According to HSE06, the thallium cobalt vanadium chloride TlCoVCl6 (C2) has a calculated band gap of 2.74 eV.
According to r²SCAN, intermetallic FeRh6Ir (Fm-3m) has an electrons per atom (filled shells, Fe 3d) of 6.3, a band centre from the Fermi level (filled shells, Fe 3d) of -3.96 eV, an electrons per atom (filled shells, Rh 4d) of 8.2, a band centre from the Fermi level (filled shells, Rh 4d) of -3.06 eV, an electrons per atom (filled shells, Ir 5d) of 7.8 and a band centre from the Fermi level (filled shells, Ir 5d) of -3.63 eV.
At the r²SCAN level, intermetallic MnPt6Sn (P4/mmm) shows a states at the Fermi level of 0.73 per eV per atom.
According to r²SCAN, NaLi2Cu2O4 (C2/m) has a largest spin moment within a sphere of 0.61 μB.
According to r²SCAN, ZnSeO4 (Pmn2_1) has an electron effective mass of 0.38 m_e.
At the r²SCAN level, intermetallic Ca2AgZn16 (R3m) shows a bulk modulus of 81 GPa.
According to r²SCAN, Ca3Rh2Si2 (Pbcm) has a plasma frequency of 1.79 eV, a rms Fermi velocity of 2.73 ×10⁵ m/s, a resistivity times mean free path of 47.4 ×10⁻¹⁶ Ω m², a lowest plasma frequency of 0.85 eV, a highest plasma frequency of 2.26 eV and a resistivity times mean free path along best axis of 34.3 ×10⁻¹⁶ Ω m².
According to r²SCAN, intermetallic MgPd2Sn (Fm-3m) has a states at the Fermi level of 0.33 per eV per atom.